Calculated properties

When CdMgPd₄Pt₄ (space group C2/m) is calculated with PBEsol (remark: doubtful: it relaxed to a cell whose proportions differ from the given one's by over 8%), the density of states within about 0.4 eV of the Fermi level is 1.013 states/eV per atom, the shear modulus (Hill average) is 67.06 GPa, the Young's modulus (Hill average) is 180.8 GPa, the highest zone-centre vibration of the computed cell is 306.9 cm⁻¹, the Poisson's ratio (Hill average) is 0.348 and the longitudinal speed of sound in a polycrystal is 4.429 km/s.

We ran rev-vdW-DF2 on 1T-HfSe₂ (uniaxial strain ∥ [0001]: -1%) and found that its energy relative to the unstrained cell is 0.633 meV/atom and its uniaxial stress, positive in tension is -0.429 GPa.